Calculated properties

| compound | symmetry | system | method | result |
|---|---|---|---|---|
| ZrGaSe | P4/nmm | - | SCAN | D(E) averaged from about 0.4 eV below to about 0.4 eV above E_F 0.481 states/eV per atom |
| Cu₂Ag | I4/mmm, tetragonal | point defect V_Ag⁰, 27-atom simulation cell | DFT-LDA | D(E) averaged from about 0.4 eV below to about 0.4 eV above E_F 0.290 states/eV per atom |
| VZrSe₄ | P2/m, monoclinic | point defect As_Se (next to 1 V and 2 Zr), x_As = 12.5% | r²SCAN | D(E) averaged from about 0.4 eV below to about 0.4 eV above E_F 0.404 states/eV per atom; spin polarisation in the vicinity of the Fermi level 50.22 %; net spin magnetisation per cell 1.464 Bohr magnetons; highest spin moment of any atom 1.472 Bohr magnetons |
| 4Hb-TaS₂ | - | - | BEEF-vdW | D(E) averaged from about 0.4 eV below to about 0.4 eV above E_F 0.523 states/eV per atom |
| GaAgSc₂ | P4/mmm, tetragonal | point defect Ag_Ga⁰, 32-atom simulation cell | r²SCAN | D(E) averaged from about 0.4 eV below to about 0.4 eV above E_F 0.713 states/eV per atom |
| D022 Al₃Ti | - | point defect Ag_Ti, site fraction 1/16 | GGA-PBEsol | D(E) averaged from about 0.4 eV below to about 0.4 eV above E_F 0.442 states/eV per atom |
| Zr₃Hf₂Sb₃ | P6₃/mcm, hexagonal | point defect Nb_Hf, site fraction 1/8 | rev-vdW-DF2 | D(E) averaged from about 0.4 eV below to about 0.4 eV above E_F 0.835 states/eV per atom |
| Au₄PdY | R3m, rhombohedral | point defect Cd_Au (6-fold site), x_Cd = 25% | HSE03 | D(E) averaged from about 0.4 eV below to about 0.4 eV above E_F 0.375 states/eV per atom |
| RhIr₉Nb₂ | P4/mmm, tetragonal | point defect Au_Ir (site 2 of 4), x_Au = 5.56% | r²SCAN | D(E) averaged from about 0.4 eV below to about 0.4 eV above E_F 0.783 states/eV per atom |
| VNb₈Be₆ | Pm, monoclinic | distant dopant pair | r²SCAN+SOC | D(E) averaged from about 0.4 eV below to about 0.4 eV above E_F 0.920 states/eV per atom |
| A15 IrTi₃ | - | point defect Sb_Ti, site fraction 1/24 | HISS | D(E) averaged from about 0.4 eV below to about 0.4 eV above E_F 0.630 states/eV per atom |
| Al₅Co₂ | P6₃/mmc, hexagonal | point defect Hg_Al (next to 6 Al and 6 Co), site fraction 1/20 | r²SCAN | D(E) averaged from about 0.4 eV below to about 0.4 eV above E_F 0.333 states/eV per atom |
| InRu₄Nb₃ | R3̄m, rhombohedral | - | r²SCAN | D(E) averaged from about 0.4 eV below to about 0.4 eV above E_F 0.980 states/eV per atom |
| CsCl-type RuV | - | point defect Co_V, site fraction 1/16 | AM05 | D(E) averaged from about 0.4 eV below to about 0.4 eV above E_F 1.412 states/eV per atom; net spin magnetisation per cell 0.052 Bohr magnetons; highest spin moment of any atom 1.328 Bohr magnetons |
| Ni₄LaSi | Cmmm, orthorhombic | - | HSE12 | D(E) averaged from about 0.4 eV below to about 0.4 eV above E_F 0.376 states/eV per atom |
| Heusler MnCo2Si | Fm-3m | Ru substituting for Co, 1 in 16 | GGA-PBEsol | D(E) averaged from about 0.4 eV below to about 0.4 eV above E_F 0.415 states/eV per atom; spin polarisation in the vicinity of the Fermi level 64.32 %; net spin magnetisation per cell 39 Bohr magnetons; highest spin moment of any atom 2.953 Bohr magnetons |